Computed values

r2SCAN+SOC run on Ti2NbPt (space group Fm-3m) finished: formation energy = -0.58 eV per atom
optB88-vdW run on HfZr4Ag (space group P4/mmm) (remark: doubtful: it includes the strain energy of another functional's geometry) finished: formation energy = -0.04 eV per atom
HSE06 hybrid DFT run on MoRh6Si (space group P4/mmm) finished: formation energy = -0.45 eV per atom
HSE06 hybrid DFT run on Hf2Zr2CN (space group Cmmm) finished: formation energy = -1.03 eV per atom
r2SCAN meta-GGA run on ordered In0.25Ga0.25Al0.5Sb (space group I-4) finished: formation energy = -0.25 eV per atom
DFT (PBEsol) run on KBr3 (space group R-3m) finished: formation energy = -1.05 eV per atom
DFT-LDA run on CoTeI (space group Pmmn) (remark: doubtful: it includes the strain energy of another functional's geometry) finished: formation energy = -0.31 eV per atom
DFT (PBEsol) run on BeHg2S3 (space group Imm2) finished: formation energy = -0.46 eV per atom
SOGGA run on Al4N3As (space group R-3m) finished: formation energy = -0.81 eV per atom
RPA@r2SCAN run on Ag2ScBO4 (space group I-4) finished: formation energy = -1.95 eV per atom
DFT (PBEsol) run on Cd4SSe2Te (space group P4/mmm) finished: formation energy = -0.41 eV per atom
r2SCAN meta-GGA run on Lu3GaSiGe3O14 (space group C2/m) finished: formation energy = -2.71 eV per atom